r²SCAN ΔSCF on r²SCAN+rVV10 geometries run on (110) surface of tungsten with a 2×1 superstructure of oxygen in threefold hollows at half-monolayer coverage, Cl atom (in Cl3Hf; bonded to Hf, and to W of the surface) of reacted HfCl4 (split into Cl3Hf (on O and W) and Cl (on W)), coverage 0.88 per nm² (remark: not checked against measurements; other products may be lower) finished: BE(Cl 2p3/2) + Φ(adsorbate-free surface) − BE(Cl 2p3/2, Cl bonded to Hf in HfCl4 gas) = -2.03 eV, Cl 2p3/2 BE shift, initial-state part (adsorbate-free surface WF added, reference: Cl bonded to Hf in gas-phase HfCl4) = 0.46 eV, Cl 2p3/2 BE shift due to final-state effects, referenced to Cl bound to Hf in HfCl4 vapor (WF of the adsorbate-free surface added to the BE) = -2.49 eV
r2SCAN run on pristine Al(111) after an uptake of 7.3 Br atoms nm⁻², recoil ejection of AlBr2 from the surface, kick along the outward normal to the group AlBr2 as a whole, which has 2 Al-Br bonds to the surface and whose Al lies 1.27 Å below the highest atom, 0.83 nm² cell at 0 K (remark: this method missed its lab check on differences between elements' cohesive energies) finished: frozen-geometry removal energy E_rem of neutral AlBr2 = 3.16 eV
LAK on r²SCAN geometries run on rutile GeO2:W (P42/mnm) with W_Ge on 2.08% of Ge sites, 7.5×10²⁰ cm⁻³, periodic array of neutral dopants, at the undoped r2SCAN lattice, site symmetry mmm, no spin-orbit coupling (remark: not checked against measurements; another form is close in energy, and other methods may prefer it) finished: CB velocity ratio (doped/undoped, corrected for zone folding, at the EF expected for 1 e⁻ per dopant) = 0.99, conduction-band spectral weight after unfolding, at the energy one electron per impurity atom would reach = 97 %, W-projected weight of the conduction band at the EF expected for one electron per dopant = 0.3 %, CB weight on replaced host atom (undoped, at EF for n = N_dopant) = 1.2 %
RPBE//r²SCAN+rVV10 run on F-covered monoclinic ZrO2(-111), 18.0 F atoms/nm², reaction Zr* + F* + Si(CH3)3(OCH3)(g) → Zr(OCH3)* + SiF(CH3)3(g) at a top Zr atom (originally bonded to 6 F; already out on the surface, 6.4 Å from its lattice site), in a rebuilt form of the surface, 1.33 nm² cell (remark: not checked against measurements; includes a rearrangement of the surface; the surface has many rebuilt forms, and lower ones may exist; the surface is metastable, as it has a lower form) finished: reaction energy of the ligand uptake step = 1.89 eV
PBEsol run on cubic AlCo (Pm-3m), in tension along [221], other stresses relaxed (remark: not checked against measurements; in r2SCAN an instability sets in before the peak) finished: ε_eng at peak tensile stress = 22.5 %
RPBE//rev-vdW-DF2 run on adsorbed CH3CCHC(CH2)O on the Al/Cu-terminated (001) facet of the η2 phase of CuAl (lattice parameters a > c > b) (remark: the same calculation in rev-vdW-DF2 missed its lab check) finished: formation energy referenced to gas-phase CH4, H2O and H2 = 5.53 eV
rev-vdW-DF2 run on the reaction CH3CH2I* → C2H5* + I* on Ru(0001) precovered with 1.3 dmbd per nm², 1.59 nm² cell, dmbd: 2,3-dimethylbutadiene (remark: this method missed its lab check on clean surfaces' barriers; any barrier to entering the layer is left out; further bonds break past the saddle) finished: Ea,app (from the gas-phase reactant) = -1.12 eV
HSE06 on r²SCAN geometries run on amorphous ternary oxide containing gallium and zinc in a mole ratio of 1 to 1, O atom (bonded to 2 Ga and 2 Zn at 1.88 to 2.32 Å), defect-free, quenched sample 5 (remark: such values missed their lab check; a learned potential made the glass; the sign means little, as η is near 1) finished: ¹⁷O NMR quadrupolar coupling parameter C_Q = 2.64 MHz